Simulation summary

Q: What does PBEsol give for a neutral vacancy on the tellurium sublattice (site 1 of 5) in ordered Cd0.8Zn0.2Te (Cm) (30-atom cell, μi = μi(pure element))?
A: The E_f is 2.46 eV.

Q: What does r²SCAN give for neutral interstitial platinum in PtBaSi3 (I4mm) (25 atoms/cell)?
A: The largest displacement of a host atom is 0.826 Å.

Task: estimate the PBEsol result for a neutral vacancy on the platinum sublattice in Ni9Pt2Mn (P2/m) (24 atoms/cell).
Answer: mean outward NN displacement Δr around the defect -0.057 Å and largest displacement of a host atom 0.074 Å

Task: estimate the r²SCAN result for the (100) surface of InCl (Cmcm) (6.4 Å film).
Answer: nearest-neighbor distance averaged over all atoms 2.744 Å, slab thickness d between the centres of the outermost atoms 4.172 Å and shortest interatomic contact 2.589 Å

Q: What does PBEsol give for Al2Sc2YN5 (C2/m)?
A: The calculated Eg is 0.57 eV.

Q: What does PBE give for a diamond cubic silicon(1 1 0) slab (Fd-3m) (H-passivated thin film, t = 15.5 Å)?
A: The slab thickness between the outermost non-H nuclei is 13.50 Å and the shortest distance between non-H atoms is 2.356 Å.

Task: estimate the PBE result for ordered Mg0.5Zn0.5SiN2 (Pc).
Answer: formation energy referenced to the Pna21 phases of MgSiN2 and ZnSiN2 -4.191 meV atom⁻¹

Task: estimate the PBEsol result for a neutral vacancy on the tin sublattice in ordered Sn0.75Si0.25O2 (R-3) (24-atom cell, μi = μi(pure element)) (remark: doubtful).
Answer: E_f 10.72 eV

Q: What does PBE+D4 give for a BaLi4N2(1 1 0) slab (I4_1/amd) (6.8-Å-thick slab) (remark: doubtful: it includes the strain energy of another functional's geometry)?
A: The γ_surf is 1.28 J m⁻².

Task: estimate the PBE result for a ZnAgZrC2(1 0 0) slab (I-4m2) (6.1-Å-thick slab).
Answer: nearest-neighbor distance averaged over all atoms 2.030 Å, slab thickness d between the centres of the outermost atoms 4.516 Å and shortest interatomic contact 1.720 Å

Task: estimate the PBEsol result for a (101) film of Al2Cu (about 10 Å thick).
Answer: density of states N(E) averaged over approximately EF ± 0.2 eV 0.403 states/eV per atom

Q: What does PW91 give for a neutral vacancy on the gallium sublattice in ordered In0.5Ga0.5AlO3 (R3) (40 atoms/cell)?
A: The total spin magnetic moment of the cell is 3 μB and the maximum local spin moment is 0.267 μB.

Q: What does BLYP give for ordered Mg0.5Zn0.5O (R3m) (remark: doubtful: it includes the strain energy of another functional's geometry)?
A: The formation enthalpy is -2.22 eV atom⁻¹.

Q: What does PBEsol give for Cu3AgO2 (R-3m)?
A: The polycrystalline transverse sound velocity is 1.266 km/s and the θD from elastic constants is 178.9 K.

Q: What does optB88-vdW give for substitutional chlorine on the oxygen site (site 12 of 12) in Sb2WO6 (P-1) (on 1 of 24 sublattice sites) (remark: doubtful)?
A: The total spin magnetic moment of the cell is 0.105 μB and the maximum local spin moment is 0.027 μB.

Q: What does HSE06 give for a 2D slab of Ni2SbPS6 (P31m) (number of layers: 1)?
A: The total magnetic moment per atom is 0.20 μ_B/atom.